Q: What does hybrid DFT (HSE06) give for Ge3Se2Te (P21/m)?
A: The calculated bandgap energy is 0.68 eV.

Q: What does DFT (r2SCAN) give for Ag6As2O6SeS (R3)?
A: The calculated bandgap energy is 0.85 eV.